Relaxed structures from a DFT study of interstitial H in amorphous In-Y oxide (In:Y = 5:1)

They can include metastable forms and reference structures, such as a clean host or a free molecule. Learned potentials proposed many of the starting structures, and made any amorphous part.

A periodic cell (HIn50O90Y10, charge +1), relaxed in r2SCAN:
151
Lattice="12.629 0 0 0 12.629 0 0 0 12.629" pbc="T T T"
O 3.02 7.522 0.297
In 6.982 6.805 0.522
O 1.125 12.392 0.541
O 9.323 3.912 0.556
O 11.825 5.177 0.698
O 12.187 8.13 0.661
In 0.062 10.357 0.695
In 1.058 4.122 0.769
O 9.28 7.147 0.803
O 5.832 8.439 0.789
H 2.109 8.934 0.883
O 10.925 1.368 1.043
O 3.098 3.627 1.075
O 7.334 12.016 1.082
Y 3.256 11.887 1.17
In 3.573 5.725 1.301
In 9.217 0.262 1.376
O 2.074 9.751 1.433
In 6.978 10.032 1.471
O 5.652 2.888 1.715
In 7.611 3.658 1.673
In 4.105 8.727 1.798
In 10.862 3.545 1.911
In 0.019 0.735 1.981
In 6.193 0.777 2.09
O 1.517 5.771 2.103
O 7.259 5.714 2.238
O 0.336 2.852 2.303
In 12.181 6.712 2.333
O 4.956 10.627 2.299
O 4.183 0.801 2.44
O 8.058 1.702 2.441
O 12.315 10.712 2.673
In 9.094 6.955 2.866
O 8.084 8.996 2.875
In 3.899 2.935 2.974
O 10.596 5.367 3.107
O 4.072 5.214 3.261
O 2.532 11.609 3.435
O 10.779 8.054 3.535
O 3.124 8.19 3.516
O 9.747 12.046 3.452
O 10.774 2.736 3.907
Y 1.402 9.67 3.88
In 10.642 10.121 3.862
O 0.06 0.615 4.019
O 7.935 3.875 3.981
O 6.431 0.048 4.133
In 2.304 6.165 4.101
O 0.614 7.463 4.102
Y 6.235 5.383 4.322
In 4.576 11.487 4.324
O 2.484 2.304 4.438
In 0.357 2.988 4.447
O 5.682 7.47 4.435
O 5.315 3.182 4.546
In 7.266 2.063 4.72
O 8.306 6.622 4.748
In 7.364 8.635 4.85
In 1.912 0.314 4.925
In 9.796 4.334 4.873
In 10.814 0.828 4.994
O 1 4.816 5.066
In 8.044 11.744 5.073
O 9.061 9.979 5.312
In 4.17 8.437 5.427
O 12.291 9.711 5.361
O 5.773 10.082 5.443
In 11.768 7.429 5.616
O 2.894 10.126 5.641
O 8.845 0.968 5.723
O 3.831 0.197 5.931
In 4.127 2.412 6.103
O 3.103 6.586 6.086
O 12.103 2.14 6.18
O 10.74 5.601 6.229
O 6.178 1.783 6.553
O 8.91 3.682 6.735
O 6.723 5.503 6.659
O 10.776 11.888 6.746
In 8.74 6.508 6.805
O 1.171 12.412 6.898
O 7.606 8.357 7.015
Y 1.485 5.021 7.143
O 10.344 8.086 7.071
O 2.38 2.851 7.244
In 12.571 10.675 7.157
O 7.561 11.423 7.202
In 3.025 11.434 7.447
O 0.413 7.127 7.497
In 7.013 3.48 7.603
O 4.501 8.255 7.609
Y 9.316 9.951 7.645
O 4.878 3.921 7.658
In 4.952 6.093 7.672
In 6.127 9.673 7.747
In 9.567 0.506 7.934
In 6.194 0.25 7.989
Y 0.388 1.722 8.085
In 2.33 7.88 8.076
O 1.775 9.914 8.258
Y 10.319 4.062 8.385
O 12.59 4.083 8.382
O 4.87 11.227 8.433
O 7.854 1.327 8.624
O 2.999 5.859 8.715
O 11.531 9.755 8.732
O 10.813 1.891 8.843
O 9.349 6.166 8.812
In 11.315 7.551 8.916
In 3.581 3.016 9.07
O 4.843 1.372 9.211
O 7.559 9.491 9.396
O 7.794 3.717 9.529
O 9.604 11.503 9.459
O 5.856 6.498 9.633
O 2.461 12.203 9.73
O 1.7 2.539 9.843
In 7.95 7.486 9.851
O 2.402 8.066 10.264
O 12.345 0.284 10.414
In 0.396 4.296 10.435
In 2.302 10.183 10.425
In 11.477 11.016 10.416
O 12.153 6.399 10.486
In 4.46 12.364 10.535
In 7.555 1.706 10.637
O 10.841 3.935 10.624
O 9.956 8.026 10.62
O 6.539 12.419 10.586
O 4.346 4.074 10.693
In 6.454 4.717 10.736
Y 3.763 6.346 10.84
In 8.082 11.112 10.862
In 1.55 0.971 11.281
Y 10.925 1.819 11.277
O 0.476 9.808 11.323
O 7.906 6.085 11.441
O 9.049 0.697 11.727
O 1.784 5.387 11.671
In 0.888 7.423 11.744
Y 10.168 5.624 11.836
O 3.741 10.824 11.839
O 0.314 2.655 12.04
O 6.653 2.969 11.982
O 3.597 1.021 12.114
O 8.113 9.685 12.331
In 4.591 2.854 12.433
In 10.025 8.848 12.534
O 10.777 10.813 12.46
O 5.214 5.689 12.552

A periodic cell (HIn50O90Y10, charge +1), relaxed in HSE06:
151
Lattice="12.629 0 0 0 12.629 0 0 0 12.629" pbc="T T T"
O 3.039 7.502 0.312
In 6.96 6.771 0.52
O 9.308 3.955 0.604
O 1.136 12.399 0.571
O 11.822 5.179 0.707
O 12.196 8.107 0.653
In 0.059 10.341 0.723
In 1.065 4.155 0.756
O 9.262 7.16 0.803
O 5.841 8.41 0.817
H 2.132 8.948 0.854
O 10.94 1.421 1.059
O 3.103 3.63 1.085
Y 3.267 11.877 1.163
O 7.393 12.007 1.157
In 3.58 5.724 1.316
In 9.233 0.318 1.351
O 2.101 9.757 1.407
In 6.98 10.023 1.442
O 5.664 2.863 1.701
In 7.61 3.669 1.716
In 4.105 8.731 1.794
In 0.069 0.852 1.929
In 10.864 3.585 1.93
In 6.23 0.78 2.091
O 1.516 5.777 2.107
O 7.244 5.711 2.244
O 0.348 2.917 2.31
In 12.182 6.727 2.342
O 4.973 10.626 2.256
O 8.075 1.722 2.448
O 4.229 0.76 2.467
O 12.343 10.585 2.704
In 9.089 6.977 2.867
O 8.053 8.989 2.863
In 3.924 2.922 2.969
O 10.585 5.391 3.108
O 4.072 5.2 3.259
O 10.773 8.051 3.546
O 3.125 8.176 3.501
O 2.589 11.553 3.489
O 9.808 12.064 3.477
O 10.803 2.775 3.923
Y 1.406 9.632 3.913
In 10.67 10.114 3.883
O 0.088 0.609 3.952
O 7.93 3.88 4.006
O 6.488 0.064 4.143
In 2.307 6.153 4.101
O 0.607 7.44 4.117
Y 6.23 5.398 4.329
In 4.631 11.548 4.262
O 2.502 2.277 4.419
In 0.391 2.994 4.447
O 5.316 3.167 4.546
O 5.666 7.463 4.455
In 7.281 2.073 4.743
O 8.284 6.634 4.735
In 7.326 8.656 4.815
In 1.911 0.294 4.912
In 9.792 4.353 4.875
In 10.843 0.842 4.954
O 1.031 4.801 5.086
In 8.123 11.781 5.055
O 9.056 9.986 5.28
In 4.139 8.426 5.42
O 12.275 9.695 5.397
O 5.682 10.075 5.401
In 11.768 7.442 5.632
O 8.884 0.992 5.723
O 2.757 9.994 5.736
O 3.837 0.173 5.911
O 12.161 2.086 6.139
In 4.126 2.409 6.094
O 3.128 6.549 6.072
O 10.718 5.633 6.213
O 6.193 1.816 6.566
O 8.911 3.694 6.742
O 6.702 5.524 6.66
In 8.728 6.547 6.779
O 10.764 11.873 6.768
O 7.596 8.392 6.947
O 1.188 12.391 6.89
Y 1.508 5.053 7.15
O 10.342 8.097 7.094
O 2.396 2.855 7.241
In 12.576 10.671 7.176
O 7.529 11.403 7.154
In 3.03 11.377 7.401
O 0.426 7.147 7.5
In 7 3.535 7.585
O 4.49 8.254 7.604
Y 9.308 9.962 7.606
O 4.861 3.927 7.657
In 4.926 6.099 7.668
In 6.106 9.674 7.69
In 6.191 0.251 7.947
In 9.601 0.511 7.954
Y 0.412 1.751 8.056
In 2.325 7.917 8.103
O 1.773 9.938 8.327
Y 10.31 4.082 8.386
O 12.591 4.099 8.363
O 4.87 11.235 8.399
O 7.865 1.222 8.667
O 2.992 5.905 8.715
O 10.843 1.911 8.822
O 9.301 6.162 8.774
O 11.53 9.771 8.754
In 11.304 7.577 8.927
In 3.591 2.986 9.067
O 4.858 1.352 9.204
O 7.518 9.424 9.347
O 7.755 3.673 9.506
O 9.574 11.473 9.48
O 5.849 6.47 9.632
O 1.694 2.542 9.828
In 7.934 7.435 9.847
O 2.452 12.22 9.785
O 2.401 8.079 10.298
In 0.387 4.305 10.417
In 11.457 11.019 10.444
O 12.318 0.275 10.466
O 12.146 6.42 10.47
In 2.293 10.201 10.461
In 4.453 12.375 10.538
In 7.545 1.668 10.649
O 10.841 3.96 10.622
O 9.922 8.001 10.617
O 4.322 4.069 10.681
In 6.441 4.69 10.72
O 6.523 12.391 10.692
Y 3.75 6.337 10.846
In 7.989 10.998 10.757
In 1.547 0.973 11.271
Y 10.941 1.847 11.278
O 7.89 6.055 11.446
O 0.473 9.829 11.35
O 1.757 5.393 11.653
In 0.876 7.427 11.733
O 9.079 0.828 11.778
O 3.753 10.835 11.841
O 6.613 2.949 11.943
Y 10.157 5.619 11.874
O 0.339 2.666 12.044
O 3.59 1.033 12.122
O 8.091 9.681 12.299
In 4.577 2.862 12.426
O 5.198 5.666 12.547
In 9.998 8.843 12.514
O 10.782 10.774 12.482

A periodic cell (HIn50O90Y10, charge +1), relaxed in r2SCAN:
151
Lattice="12.629 0 0 0 12.629 0 0 0 12.629" pbc="T T T"
O 3.037 7.233 0.185
In 7.011 7.117 0.34
O 1.082 12.435 0.518
O 9.332 3.779 0.585
In 0.111 10.4 0.632
O 11.827 5.065 0.729
In 1.085 4.165 0.8
O 9.897 7.194 0.8
O 3.08 3.733 1.028
O 0.211 8.11 0.957
O 10.971 1.338 1.108
O 7.588 11.784 1.12
Y 3.225 12.003 1.145
In 4.046 5.656 1.301
H 1.106 8.168 1.337
O 5.662 8.32 1.326
In 9.193 0.388 1.377
In 3.717 8.836 1.364
O 2.064 10.026 1.531
In 7.546 3.711 1.599
In 6.937 9.917 1.619
O 5.507 3.909 1.702
O 4.425 1.28 1.831
In 10.905 3.474 1.938
O 7.438 5.939 2.042
In 6.196 0.312 2.132
In 12.62 0.596 2.107
O 1.442 5.773 2.141
O 0.372 2.784 2.309
O 5.081 11.002 2.283
O 7.764 1.686 2.363
In 12.132 6.611 2.398
O 12.256 10.914 2.579
In 9.133 7.026 2.789
In 3.947 3.099 2.965
O 8.155 9.001 2.979
O 10.567 5.339 3.102
O 4.052 5.36 3.362
O 3.174 8.339 3.405
O 2.685 11.909 3.433
O 10.81 8.069 3.567
O 9.741 12.097 3.573
Y 1.469 9.828 3.788
In 10.631 10.148 3.848
O 10.753 2.704 3.918
O 7.984 3.885 3.879
In 2.264 6.269 4.021
O 0.643 7.609 4.107
O 6.408 0.032 4.24
O 0.099 0.646 4.153
Y 6.306 5.398 4.196
O 2.576 2.395 4.424
In 0.37 3.023 4.42
O 5.369 3.218 4.516
In 4.582 11.428 4.467
In 7.266 2.08 4.65
O 8.371 6.622 4.736
O 5.757 7.381 4.754
In 9.809 4.338 4.857
In 1.986 0.446 5
O 0.967 4.872 5.019
In 7.435 8.588 4.954
In 10.813 0.858 5.088
In 8.083 11.754 5.153
In 4.13 8.425 5.347
O 12.326 9.864 5.27
O 9.062 9.963 5.387
O 5.851 10.036 5.489
In 11.807 7.446 5.595
O 2.996 10.251 5.558
O 8.813 1.015 5.769
O 3.89 0.265 6.031
In 4.181 2.5 6.104
O 2.941 6.696 6.054
O 12.088 2.261 6.199
O 10.801 5.588 6.206
O 6.228 1.85 6.528
O 6.769 5.44 6.642
O 8.935 3.74 6.756
In 8.804 6.437 6.787
O 10.77 11.962 6.831
O 1.183 12.47 6.915
O 10.375 8.117 6.977
Y 1.494 5.006 7.095
In 12.588 10.724 7.104
O 2.41 2.856 7.243
O 7.678 8.284 7.321
O 7.572 11.395 7.279
O 4.474 8.223 7.538
In 3.007 11.492 7.503
In 4.978 6.072 7.584
O 0.348 7.096 7.606
In 7.058 3.485 7.68
O 4.903 3.89 7.694
In 6.042 9.657 7.736
Y 9.372 9.94 7.716
In 6.149 0.279 7.876
In 9.494 0.494 8.041
In 2.324 7.851 7.994
Y 0.365 1.705 8.051
O 1.788 9.894 8.159
Y 10.406 4.079 8.347
O 0.018 4.069 8.386
O 4.868 11.284 8.414
O 3.023 5.822 8.622
O 7.765 1.3 8.698
O 11.566 9.843 8.674
O 9.453 6.154 8.806
O 10.793 1.898 8.869
In 11.21 7.624 8.879
In 3.641 2.954 9.113
O 4.94 1.333 9.294
O 5.849 6.323 9.534
In 7.725 7.445 9.577
O 9.416 11.488 9.564
O 7.77 3.676 9.657
O 6.719 9.327 9.69
O 2.49 12.109 9.71
O 1.733 2.384 9.778
O 9.442 8.736 9.935
O 2.406 8.034 10.186
O 12.29 0.246 10.419
In 0.49 4.039 10.414
In 2.304 10.125 10.393
In 11.373 11.015 10.39
In 4.496 12.264 10.537
O 10.973 3.995 10.593
In 7.483 1.596 10.732
O 4.306 3.986 10.817
Y 3.716 6.241 10.759
In 7.81 10.694 10.8
In 6.465 4.694 10.869
O 11.543 7.169 10.935
O 6.534 12.301 10.94
In 1.508 0.887 11.266
Y 10.928 1.847 11.296
O 0.483 9.765 11.293
O 1.567 5.436 11.444
O 8.032 6.242 11.38
In 0.888 7.457 11.63
O 9.085 0.92 11.858
O 3.716 10.713 11.904
O 3.519 0.941 11.988
O 0.369 2.621 12.045
Y 10.121 5.452 11.959
In 9.957 8.645 12.008
O 6.607 2.871 12.133
O 5.383 5.939 12.298
O 7.887 9.202 12.389
O 10.753 10.535 12.362
In 4.563 2.679 12.586

A periodic cell (HIn50O90Y10, charge +1), relaxed in HSE06:
151
Lattice="12.629 0 0 0 12.629 0 0 0 12.629" pbc="T T T"
O 3.069 7.153 0.274
In 7.097 7.11 0.355
O 1.091 12.427 0.539
O 9.293 3.794 0.624
O 11.786 5.098 0.733
O 9.562 7.192 0.718
In 0.169 10.35 0.657
In 1.062 4.194 0.805
O 3.054 3.733 1.039
O 0.25 8.05 0.954
In 9.053 0.619 1.093
O 10.932 1.345 1.069
Y 3.244 11.974 1.143
O 5.704 8.391 1.185
O 7.604 11.848 1.162
In 4.129 5.595 1.31
H 1.153 7.969 1.3
In 3.747 8.745 1.436
O 2.139 9.999 1.53
In 6.97 9.957 1.569
In 7.521 3.767 1.661
O 5.481 3.862 1.68
O 4.423 1.256 1.841
In 10.893 3.494 1.939
In 12.555 0.572 2.081
O 7.373 5.936 2.103
In 6.193 0.314 2.207
O 1.373 5.733 2.213
O 7.735 1.729 2.334
O 0.325 2.788 2.277
O 5.126 11.016 2.321
In 12.132 6.608 2.476
O 12.306 10.887 2.585
In 9.104 7.047 2.806
In 3.938 3.072 2.965
O 8.088 8.979 2.961
O 10.521 5.365 3.089
O 4.055 5.335 3.366
O 3.164 8.295 3.44
O 2.716 11.862 3.445
O 10.818 8.089 3.482
Y 1.498 9.812 3.792
O 9.866 12.056 3.789
O 10.763 2.741 3.924
O 7.957 3.878 3.922
In 10.697 10.137 3.91
In 2.274 6.238 4.041
O 0.117 0.68 4.112
O 0.641 7.579 4.166
O 6.472 0.016 4.291
Y 6.29 5.404 4.265
O 2.572 2.373 4.414
In 0.38 3.014 4.39
O 5.359 3.183 4.511
In 4.606 11.413 4.488
In 7.268 2.069 4.687
O 5.742 7.399 4.715
In 9.798 4.356 4.847
O 8.363 6.636 4.756
In 7.408 8.602 4.935
In 1.988 0.421 4.963
O 1.006 4.83 5.045
In 10.837 0.875 5.101
In 8.193 11.773 5.188
O 12.369 9.848 5.301
In 4.124 8.408 5.379
O 9.039 9.909 5.399
O 5.816 10.003 5.521
O 3.002 10.23 5.563
In 11.855 7.423 5.665
O 8.835 1.065 5.796
O 3.881 0.259 6.005
In 4.168 2.484 6.097
O 2.958 6.668 6.074
O 12.117 2.247 6.183
O 10.82 5.588 6.182
O 6.214 1.872 6.552
O 6.711 5.468 6.636
O 8.916 3.842 6.765
In 8.809 6.437 6.786
O 10.769 11.936 6.866
O 1.19 12.451 6.889
O 10.395 8.113 6.977
Y 1.543 4.999 7.103
In 12.59 10.72 7.128
O 2.423 2.836 7.253
O 7.583 11.37 7.277
O 7.676 8.251 7.358
In 3.012 11.48 7.484
In 7.027 3.535 7.642
In 4.941 6.078 7.618
O 0.355 7.087 7.642
O 4.458 8.224 7.552
O 4.859 3.903 7.677
In 6.035 9.658 7.724
Y 9.369 9.916 7.721
In 6.192 0.277 7.862
Y 0.435 1.723 8.011
In 2.321 7.85 8.039
In 9.557 0.473 8.094
O 1.805 9.891 8.175
Y 10.459 4.093 8.297
O 0.058 4.072 8.374
O 4.881 11.319 8.375
O 7.817 1.271 8.661
O 3.005 5.846 8.661
O 11.58 9.829 8.696
O 10.858 1.91 8.847
O 9.481 6.128 8.777
In 11.17 7.615 8.89
In 3.667 2.947 9.13
O 5.009 1.365 9.317
O 5.811 6.334 9.545
O 7.637 3.659 9.618
In 7.686 7.447 9.555
O 9.442 11.457 9.582
O 6.695 9.333 9.666
O 2.502 12.123 9.683
O 1.752 2.385 9.783
O 9.416 8.701 9.891
O 2.42 8.046 10.231
In 0.511 4.049 10.398
In 2.33 10.146 10.396
In 11.404 10.992 10.408
O 12.299 0.223 10.452
In 4.494 12.292 10.521
In 7.372 1.651 10.635
O 10.977 4.024 10.56
In 7.776 10.714 10.736
O 4.267 4.006 10.834
Y 3.708 6.25 10.811
In 6.43 4.709 10.88
O 6.53 12.319 10.919
O 11.487 7.197 10.957
Y 10.968 1.873 11.21
In 1.509 0.893 11.279
O 8.004 6.221 11.321
O 0.532 9.755 11.309
O 1.521 5.473 11.443
In 0.837 7.481 11.583
O 9.062 1.048 11.682
O 3.727 10.769 11.861
O 3.509 0.951 11.984
O 0.369 2.65 12.02
Y 10.093 5.44 11.957
In 9.915 8.658 11.971
O 6.564 2.869 12.106
O 5.426 5.949 12.315
O 7.904 9.311 12.332
O 10.824 10.466 12.358
In 4.543 2.67 12.593

A periodic cell (HIn50O90Y10, charge -1), relaxed in r2SCAN:
151
Lattice="12.629 0 0 0 12.629 0 0 0 12.629" pbc="T T T"
O 3.018 7.43 0.154
In 6.947 6.817 0.518
O 1.093 12.415 0.514
O 9.343 3.88 0.586
O 11.839 5.129 0.738
O 12.153 8.087 0.683
In 0.159 10.25 0.692
In 1.08 4.075 0.784
O 9.261 7.127 0.838
O 5.761 8.417 0.868
O 10.924 1.335 1.083
O 3.127 3.63 1.056
O 7.326 12.003 1.099
Y 3.188 11.916 1.209
In 3.605 5.732 1.263
In 9.192 0.257 1.391
In 3.846 8.852 1.529
In 6.92 10.012 1.511
O 2.052 9.913 1.563
O 5.67 2.888 1.7
In 7.619 3.644 1.678
In 10.89 3.484 1.932
In 12.573 0.541 2.056
In 6.144 0.73 2.093
O 1.544 5.767 2.064
O 7.255 5.694 2.222
O 0.355 2.765 2.292
In 12.18 6.67 2.338
O 4.925 10.679 2.271
O 4.144 0.871 2.403
O 8.01 1.686 2.489
O 12.223 10.798 2.623
O 8.392 9.245 2.782
In 9.114 6.868 2.887
In 3.914 2.967 2.964
O 10.602 5.304 3.14
O 4.083 5.246 3.229
O 3.247 8.216 3.487
O 2.522 11.716 3.491
O 9.738 12.082 3.451
H 6.124 7.936 3.579
O 10.757 7.992 3.59
In 10.477 10.064 3.689
Y 1.423 9.718 3.827
O 10.797 2.679 3.917
O 7.986 3.89 4.043
O 0.594 7.514 3.997
O 0.087 0.599 4.091
In 2.31 6.25 4.064
O 6.38 12.622 4.136
Y 6.25 5.395 4.326
In 0.402 2.971 4.418
In 4.526 11.414 4.355
O 2.536 2.328 4.463
O 5.357 3.203 4.515
In 7.285 2.049 4.676
O 8.215 6.685 4.729
In 7.332 8.66 4.742
In 1.947 0.362 5.014
In 10.841 0.806 5.038
In 9.853 4.236 4.957
O 1.041 4.818 5.003
In 8.047 11.749 5.036
O 12.296 9.72 5.344
O 9.03 9.979 5.299
O 5.677 9.941 5.438
In 4.065 8.4 5.505
O 5.123 6.639 5.609
In 11.81 7.511 5.627
O 2.907 10.213 5.622
O 8.842 0.933 5.709
O 3.875 0.22 6.015
In 4.182 2.463 6.103
O 2.468 6.995 6.089
O 12.152 2.171 6.183
O 10.722 5.639 6.208
O 6.226 1.779 6.506
O 9.125 3.382 6.795
In 8.802 6.589 6.79
O 10.764 11.922 6.773
O 7.084 5.347 6.856
O 7.569 8.37 6.94
O 1.162 12.436 6.949
Y 1.443 5.085 7.106
O 10.328 8.139 7.066
O 7.477 11.394 7.145
O 2.409 2.914 7.222
In 12.551 10.674 7.15
In 3.007 11.434 7.497
In 7.163 3.379 7.632
In 5.155 6.098 7.617
O 0.27 7.109 7.629
Y 9.277 9.981 7.619
O 4.998 3.902 7.651
O 4.425 8.294 7.732
In 6.079 9.627 7.728
In 6.123 0.232 7.907
In 9.562 0.577 7.935
Y 0.397 1.752 8.098
In 2.272 7.87 8.063
O 1.723 9.92 8.253
Y 10.334 4.092 8.45
O 12.598 4.094 8.398
O 4.865 11.209 8.468
O 7.788 1.265 8.633
O 3.065 5.801 8.609
O 11.48 9.788 8.738
O 9.429 6.206 8.846
O 10.834 1.895 8.895
In 3.605 3.051 9.024
In 11.292 7.58 8.986
O 4.818 1.342 9.18
O 7.56 9.457 9.36
O 9.555 11.53 9.466
O 7.924 3.663 9.584
O 5.933 6.477 9.623
O 2.46 12.159 9.749
O 1.732 2.515 9.827
In 7.986 7.47 9.88
O 2.392 8.022 10.227
O 12.336 0.262 10.433
In 0.408 4.296 10.445
In 2.298 10.136 10.432
In 11.444 11.005 10.446
In 4.454 12.34 10.542
O 12.149 6.405 10.585
In 7.571 1.653 10.661
O 10.857 3.938 10.671
O 4.401 4.047 10.662
In 6.516 4.685 10.718
Y 3.774 6.295 10.749
O 9.947 8.064 10.685
O 6.521 12.399 10.697
In 8.033 11.039 10.834
In 1.544 0.959 11.284
Y 10.94 1.814 11.306
O 0.461 9.754 11.294
O 7.933 6.068 11.469
O 1.819 5.323 11.645
O 9.07 0.714 11.772
In 0.952 7.402 11.811
Y 10.209 5.637 11.877
O 3.727 10.781 11.866
O 0.324 2.658 12.019
O 6.665 2.946 11.972
O 3.597 1.016 12.09
O 8.04 9.637 12.326
In 4.605 2.835 12.417
O 5.239 5.669 12.502
O 10.806 10.782 12.496
In 9.982 8.867 12.621

A periodic cell (HIn50O90Y10, charge -1), relaxed in HSE06:
151
Lattice="12.629 0 0 0 12.629 0 0 0 12.629" pbc="T T T"
O 2.999 7.387 0.119
In 10.027 8.827 0.192
In 6.872 6.769 0.504
O 12.289 8.052 0.547
O 1.133 12.458 0.527
O 9.274 3.921 0.705
O 11.808 5.102 0.727
O 9.109 7.045 0.739
O 5.699 8.416 0.726
In 0.204 10.207 0.706
In 1.064 4.077 0.795
O 3.105 3.608 1.042
O 10.94 1.363 1.124
In 3.562 5.715 1.25
Y 3.2 11.927 1.238
O 7.35 12.02 1.233
In 9.186 0.331 1.415
In 3.818 8.833 1.447
In 6.813 10.028 1.436
O 2.081 9.92 1.589
O 5.706 2.891 1.66
In 7.602 3.739 1.864
In 10.883 3.536 1.955
In 12.583 0.53 2.07
O 1.509 5.767 2.093
In 6.167 0.77 2.159
In 12.134 6.737 2.223
O 0.335 2.815 2.315
O 7.118 5.776 2.296
O 4.888 10.648 2.28
O 4.167 0.895 2.395
O 10.59 8.5 2.535
O 8.021 1.726 2.579
O 12.399 10.924 2.634
In 9.025 7.041 2.807
O 7.847 8.944 2.828
In 3.939 2.989 2.946
O 10.538 5.502 3.104
O 4.055 5.217 3.171
O 3.226 8.154 3.432
O 2.553 11.734 3.521
O 9.827 12.112 3.458
In 10.762 10.171 3.768
O 0.359 7.537 3.938
Y 1.532 9.7 3.868
O 10.811 2.84 3.959
O 0.099 0.692 4.101
O 7.931 3.957 4.077
In 2.291 6.261 4.089
O 6.429 12.604 4.183
H 5.811 7.66 4.293
In 0.438 3.047 4.422
Y 6.14 5.439 4.437
In 4.568 11.397 4.383
O 2.551 2.375 4.46
O 5.376 3.186 4.504
In 7.336 2.073 4.712
O 8.31 6.732 4.723
In 7.352 8.677 4.813
In 9.822 4.43 4.889
In 1.971 0.408 4.997
In 8.173 11.772 4.984
In 10.878 0.944 5.064
O 1.074 4.88 5.094
O 9.146 9.974 5.184
O 12.344 9.736 5.343
In 4.118 8.284 5.438
O 5.73 9.927 5.451
O 4.388 6.121 5.647
O 3.053 10.219 5.582
O 8.903 0.969 5.721
In 12.134 7.426 5.867
O 3.894 0.267 6.015
O 2.076 7.449 5.971
In 4.203 2.497 6.094
O 12.215 2.221 6.187
O 10.802 5.682 6.2
O 6.279 1.82 6.52
O 9.075 3.579 6.738
O 6.969 5.485 6.731
In 8.87 6.612 6.774
O 10.797 11.905 6.784
O 7.683 8.411 6.937
O 1.199 12.435 6.928
O 10.449 8.138 7.063
O 7.593 11.391 7.102
Y 1.465 5.018 7.204
In 12.589 10.698 7.17
O 2.451 2.909 7.254
In 3.062 11.44 7.461
In 7.149 3.485 7.575
In 5.061 6.027 7.628
O 4.512 8.22 7.586
Y 9.361 9.96 7.559
O 5.018 3.843 7.721
In 6.121 9.607 7.684
In 6.184 0.22 7.845
O 0.293 7.009 7.831
In 9.579 0.468 7.997
In 2.294 7.9 8.034
Y 0.4 1.732 8.106
O 1.774 9.939 8.214
O 12.595 4.04 8.435
O 4.938 11.193 8.388
Y 10.298 4.042 8.468
O 3.037 5.864 8.557
O 7.827 1.177 8.675
O 9.41 6.218 8.812
O 11.532 9.785 8.75
O 10.834 1.86 8.858
In 3.637 2.898 9.057
In 11.253 7.579 9.07
O 4.906 1.263 9.197
O 7.518 9.371 9.366
O 7.929 3.669 9.487
O 9.573 11.444 9.505
O 5.884 6.419 9.601
O 2.542 12.13 9.73
O 1.737 2.435 9.814
In 7.99 7.418 9.91
O 2.448 8.038 10.193
O 12.346 0.23 10.438
In 2.346 10.142 10.427
In 0.352 4.273 10.475
In 11.475 10.955 10.491
O 4.344 4.024 10.632
In 6.486 4.615 10.646
O 12.099 6.351 10.606
In 4.505 12.311 10.572
In 7.556 1.549 10.669
O 10.794 3.89 10.686
Y 3.772 6.252 10.746
O 9.921 8.054 10.759
In 8.03 10.885 10.796
O 6.559 12.284 10.793
In 1.559 0.93 11.291
Y 10.965 1.778 11.318
O 0.532 9.798 11.284
O 7.856 5.993 11.434
O 1.796 5.301 11.611
In 0.981 7.37 11.713
O 9.094 0.794 11.836
O 6.584 2.875 11.831
Y 10.136 5.598 11.904
O 3.747 10.774 11.889
O 0.331 2.666 12.006
O 3.614 1.008 12.067
In 4.591 2.839 12.409
O 8.124 9.688 12.425
O 5.186 5.615 12.488
O 10.889 10.714 12.522
